{"compound": "O adsorbed on Co/Si-terminated CoSi(100)", "system": "O at 1.3 at./nm², strongest binding site", "method": "rev-vdW-DF2", "vibrational wavenumber of O in the frozen host (lowest of its three modes) [cm-1]": 318, "median of the three oxygen vibration frequencies in the rigid-lattice approximation [cm-1]": 387, "highest of the three vibrational frequencies of O (host atoms fixed) [cm-1]": 538}
{"compound": "sapphire (aluminum oxide)", "system": "S_O center, total magnetic moment 0 μB for q = +4 and 1 μB for q = +3", "method": "HISS", "remark": "it has rearranged away from the named sites; one charge is never the lowest (negative U); an unsure charge correction; such values missed their lab check", "vertical PL energy, conduction band electron captured by the defect at q = +4 [eV]": 2.67, "vertical optical transition energy for electron ionization at q = +3 [eV]": 8.14, "vertical photoluminescence energy for hole capture at charge +3 [eV]": 1.31, "Franck-Condon photoionization energy for hole release from charge +4 [eV]": 6.77}
{"compound": "an extra Cu atom in amorphous Ru72B28", "system": "relaxed from the largest voids, mean over sites", "method": "r2SCAN", "remark": "this method missed its lab check; a learned potential made the glass; single hops understate the barrier to diffusion", "minimum single-hop barrier [eV]": 1.69}
{"compound": "substrate-free HfO2 film 2 cation layers thick, cut parallel to the (001) plane of the monoclinic P21/c crystal", "system": "H2O uptake: 2 per 26 Å² per face", "method": "one-shot HSE06 on r²SCAN+rVV10 orbitals and geometries", "remark": "not checked against measurements; sensitive to the arrangement of H; the k-mesh can miss a band edge", "χ (bulk CBM, two-surface average) [eV]": 1.28}
{"compound": "the gas-phase reaction Mo(NMe2)6 + NH3 → Mo(NH2)(NMe2)5 + HNMe2", "method": "PBE0-D3(BJ)", "remark": "not checked against measurements; the barrier from the reactants' complex may be much higher", "ΔH‡ (298 K), one step, relative to separated reactants [kJ/mol]": 257.8, "single-step activation entropy from isolated reactants at T = 298 K, p = 1 bar [J/(mol K)]": -172}
{"compound": "amorphous oxide with a metal composition of In:Ga:Zn = 5:1:3", "system": "O atom (bonded to 3 In; 3.98 Å from the defect) at interstitial H (charge -1; as H on metal; nearest metals Zn at 1.7 Å, Ga at 1.7 Å, Zn at 2.8 Å, Zn at 2.9 Å and Ga at 3.1 Å)", "method": "r2SCAN", "remark": "not checked against measurements; a learned potential made the glass; usually not the lowest form at this charge; includes a lasting rearrangement of the glass; without the cell's charged background, about 0.2 eV higher per unit of positive charge; with the core hole its sign may differ", "O 1s binding energy shift in the initial-state approximation, relative to the O mean in the pristine film [eV]": -0.36, "ΔE_B(O 1s, initial state) with respect to the same site in the defect-free cell [eV]": -0.04}
{"compound": "the gas-phase dissociative electron attachment e⁻ + GeBrI3 → GeBrI2 + I⁻", "method": "r²SCAN-D4//ωB97X-D3(BJ)", "remark": "not checked against measurements", "thermodynamic threshold energy at 0 K [eV]": -0.79}
{"compound": "aqueous SiF3-OSi(OH)3 + NH2O⁻ reaction (Si–O cleavage, SiO2 cluster model)", "system": "explicit solvation by 3 further H2O, 1 mol dm⁻³ etchant, by an associative mechanism", "method": "ωB97M-V/SMD//B3LYP-D4", "remark": "this method missed its lab check", "electronic energy of INT3 (adduct) relative to the separated reactants [kJ/mol]": -187.4, "electronic energy of the fourth transition state relative to the separated reactants (Si-O breaks and H transfer) [kJ/mol]": -126.9, "electronic energy ΔE of the product complex referenced to the free reactants [kJ/mol]": -167.0}
{"compound": "gas-phase dissociative electron attachment e⁻ + NHEt → CH2=NH + CH3⁻", "system": "parent molecule: ethylaminyl radical", "method": "r²SCAN-D4//ωB97X-D3(BJ)", "remark": "not checked against measurements", "thermodynamic threshold energy at 0 K [eV]": 1.07}
{"compound": "Ce-doped tetragonal Hf0.25Zr0.75O2 (P42/nmc) with 3.12% of the cation sites substituted", "system": "cell and ions relaxed to zero stress, single Zr24Hf7CeO64 SQS cell", "method": "HSE06 on r²SCAN+rVV10 geometries", "remark": "not checked against measurements", "theoretical energy gap (counting any defect levels) [eV]": 4.34}
{"compound": "GeAsSe", "space_group": "Pnna", "system": "W_i center", "method": "r²SCAN+rVV10", "remark": "this charge state isn't settled", "r_min(W–Se), charge state q = +4 [angstrom]": 2.41, "r_min(W–As), charge state q = +2 [angstrom]": 2.35, "r_min(W–As), charge state q = +1 [angstrom]": 2.38, "r_min(W–Ge), charge state q = 0 [angstrom]": 2.46, "r_min(W–Se), charge state q = -1 [angstrom]": 2.27, "r_min(W–Se), charge state q = -2 [angstrom]": 2.29}
{"compound": "cleavage of hydrogen from surface-bound SiHCl2, with SiCl2 and H both staying adsorbed, on tetragonal MoSi2(112) terminated by silicon", "method": "harmonic transition-state theory on r²SCAN+rVV10//rev-vdW-DF2", "remark": "the same calculation in rev-vdW-DF2 missed its lab check on barriers", "log10 of the forward rate constant in s⁻¹ at 200 °C": 5.2, "log10 of the forward rate constant in s⁻¹ at 300 °C": 6.4, "log10 of the forward rate constant in s⁻¹ at 400 °C": 7.3, "lg(k_rev/s⁻¹) at 300 °C, site-normalised, unit coverages": 3.9}
{"compound": "amorphous oxide with a metal composition of In:Ga:Zn = 4:2:3", "system": "O atom (bonded to 2 In and 1 Ga; 2.53 Å from the defect) at an O vacancy holding one H (charge -1; as H on metal; the missing O was bonded to 1 In, 1 Ga and 1 Zn; nearest metals Zn at 1.8 Å, In at 1.8 Å, In at 2.8 Å, In at 2.9 Å and Ga at 3.1 Å)", "method": "r2SCAN", "remark": "such values missed their lab check; a learned potential made the glass; metals trap two of the electrons, and in HSE06 such forms are almost never as stable as charge +1", "¹⁷O NMR quadrupolar coupling parameter C_Q [MHz]": 4.77, "quadrupolar asymmetry parameter η_Q": 0.50}
{"compound": "gaseous SiCl(NMe2)3⁺", "system": "doublet, cation of: chlorotris(dimethylamino)silane", "method": "ωB97X-D3(BJ)", "Si Hirshfeld charge [e]": 0.47, "Cl Hirshfeld charge [e]": -0.05, "lowest charge on any dimethylamino ligand from Hirshfeld population analysis [e]": 0.05, "highest sum of Hirshfeld atomic charges within one dimethylamido ligand [e]": 0.27, "unpaired spin population on silicon from Hirshfeld analysis": 0.01, "unpaired spin population on chlorine from Hirshfeld analysis": 0.00}
{"compound": "an isolated pair of neutral Sc and W atoms", "system": "lowest electronic state found", "method": "scalar-relativistic r²SCAN", "energy of the second-lowest electron configuration found relative to the lowest at r = 0.9 Å [eV]": 0.40, "energy of the second-lowest electron configuration found relative to the lowest at r = 1.1 Å [eV]": 0.52, "energy of the second-lowest electron configuration found relative to the lowest at r = 1.2 Å [eV]": 0.37, "energy of the second-lowest electron configuration found relative to the lowest at r = 1.4 Å [eV]": 0.94, "energy of the second-lowest electron configuration found relative to the lowest at r = 1.5 Å [eV]": 0.28, "energy of the second-lowest electron configuration found relative to the lowest at r = 1.6 Å [eV]": 0.28}
{"compound": "low-density amorphous InGaZnO4 (5.24 g/cm³)", "system": "O atom (bonded to 1 In, 1 Ga and 2 Zn; 2.98 Å from the defect) at an O vacancy holding one H (charge +1; as H on metal; the missing O was bonded to 1 In, 1 Ga and 1 Zn; nearest metals Zn at 1.9 Å, In at 2.2 Å, Zn at 2.7 Å, Ga at 2.9 Å and In at 3.2 Å)", "method": "r2SCAN", "remark": "not checked against measurements; a learned potential made the glass; without the cell's charged background, about 0.2 eV higher per unit of positive charge; with the core hole its sign may differ", "O 1s binding energy shift in the initial-state approximation, relative to the O mean in the pristine film [eV]": 0.79, "ΔE_B(O 1s, initial state) with respect to the same site in the defect-free cell [eV]": 0.11}
{"compound": "the gas-phase dissociative electron attachment e⁻ + Sn(vinyl)4 → Sn(vinyl)3 + C2H3⁻", "method": "PBE0-D3(BJ)//ωB97X-D3(BJ)", "remark": "not checked against measurements", "thermodynamic threshold energy at 0 K [eV]": 2.61}
{"compound": "gaseous SF3Br⁻", "system": "doublet, anion of: bromotrifluorosulfur", "method": "ωB97X-D3(BJ)", "zero-point energy [eV]": 0.209, "lowest harmonic frequency [cm-1]": 92, "highest vibrational frequency in the harmonic approximation [cm-1]": 804}
{"compound": "bare AlN(10-10)", "system": "neutral C atom on N's site, cell cross-section 1.23 nm² parallel to the surface", "method": "r²SCAN+rVV10", "remark": "this method missed its lab check", "E_seg (layer 6 → top layer), negative if favorable [eV]": -0.85, "segregation energy from the sixth atomic layer to the second atomic layer, negative if favourable [eV]": -0.49, "E(layer 3) − E(layer 6) [eV]": -0.23, "E(layer 4) − E(layer 6) [eV]": -0.09}
{"compound": "zincblende Si0.5Ge0.5", "system": "P_Ge-O_i pair, ordered phase of the alloy, minimum-energy defect configuration at each q", "method": "DD-r²SCAN", "remark": "not checked against measurements", "minimum eigenvalue of the elastic dipole tensor P(q = +1), electron chemical potential at the VBM (positive for a defect that expands the host) [eV]": -0.5, "P_2 (principal elastic dipole components ordered P_1 ≤ P_2 ≤ P_3, positive = expansive), q = +1, E_F = E_VBM [eV]": -0.5, "largest elastic dipole eigenvalue at charge +1, Fermi energy at the valence-band maximum (positive if the lattice expands) [eV]": 12.7}
{"compound": "CNH adsorbed on Ni/Si-terminated NiSi(111)", "method": "RPBE//rev-vdW-DF2", "remark": "the same calculation in rev-vdW-DF2 missed its lab check", "formation energy (gas-phase references: CH4, NH3, H2) [eV]": 2.43}
{"compound": "clean W(110)", "system": "reaction MoOF4 → MoF4* + O* at a full inhibitor layer of acetylacetone (enol) (bound by Hacac → C5H7O2* + ½ H2; 2.7 per nm²), cell footprint 1.48 nm², gas pressure set to 10 Pa", "method": "transition-state theory on r²SCAN+rVV10", "remark": "not checked against measurements; from a constrained structure, not a true saddle; the adsorbed precursor is ionized, so this holds only at about one per cell; with estimated vibrations", "base-10 logarithm of the Arrhenius A factor for reaction from the adsorbed precursor state in s⁻¹ at 400 °C": 10.7, "log10 of the rate constant from the adsorbed state in s⁻¹ at 400 °C": 0.9}
{"compound": "H-passivated Si(100)-2×1 with each dimer atom bonded to one H", "system": "GeCl4 adsorbed, cell footprint 1.18 nm²", "method": "transition-state theory on ωB97M-V//r²SCAN+rVV10", "remark": "not checked against measurements", "log10[k_des,mol (s⁻¹)] at 150 °C": 11.9, "log10[k_des,mol (s⁻¹)] at 250 °C": 12.7}
{"compound": "gas-phase reaction Li(OMe) → Li + OMe", "method": "a collision-limit estimate on CCSD(T)//PBE0-D3(BJ)", "remark": "not checked against measurements", "upper-limit estimate of log10(k_∞ / s⁻¹) at T = 200 °C": -25.2, "upper-limit estimate of log10(k_∞ / s⁻¹) at T = 300 °C": -17.9, "upper-limit estimate of log10(k_∞ / s⁻¹) at T = 400 °C": -12.8}